DFT results

[DD-PBE0 on HSE06 geometries] monoclinic HfO2 (space group P21/c), W on Hf's site next to Y on Hf's site, charge -1, spin 1, about C1 symmetry, nucleus: Hf with 7 O at 2.05 to 2.25 Å, 3.41 Å from the atom with the most spin (remark: hardly checked against measurements for such a metal; the isotropic part lacks core polarization): A_iso(¹⁷⁷Hf) = 7.82 MHz, ¹⁷⁷Hf anisotropic hyperfine parameter b (A∥ = a + 2b) = -0.24 MHz
[r2SCAN on HSE06 geometries] zircon-type HfSiO4, P_Si-Ti_Hf, charge 0, spin 1/2, about C2v symmetry, nucleus: Hf with 8 O at 2.11 to 2.27 Å, 3.71 Å from the atom with the most spin, mean of 2 alike (remark: hardly checked against measurements for such a metal; the isotropic part lacks core polarization): A_iso(¹⁷⁷Hf) = 3.37 MHz, ¹⁷⁷Hf anisotropic hyperfine parameter b (A∥ = a + 2b) = 0.32 MHz
[PBEsol on HSE06 geometries] Hf1 O4 Zr1 (space group Pc), Ti_Hf-H_i, polar orthorhombic phase, Hf and Zr in alternate (001) planes, charge -2, spin 1/2, about C1 symmetry, nucleus: Hf with 1 H at 1.98 Å and 7 O at 2.06 to 2.49 Å, 3.61 Å from the atom with the most spin (remark: hardly checked against measurements for such a metal; the isotropic part lacks core polarization): A_iso(¹⁷⁷Hf) = 1.24 MHz, ¹⁷⁷Hf anisotropic hyperfine parameter b (A∥ = a + 2b) = 0.12 MHz
[HSE06] θ-Al2O3 (space group C2/m), Hf on Al's site next to N on O's site, charge -1, spin 1/2, on the Al site with 6 O at a mean 1.93 Å and the O site with 4 Al at a mean 1.93 Å, about Cs symmetry, nucleus: Hf with 1 N at 2.02 Å and 5 O at 2.04 to 2.29 Å, part of the defect and with the most spin (remark: hardly checked against measurements for such a metal; the orbital term is left out, and may be large; the isotropic part lacks core polarization): A_iso(¹⁷⁷Hf) = 204 MHz, ¹⁷⁷Hf anisotropic hyperfine parameter b (A∥ = a + 2b) = 9.67 MHz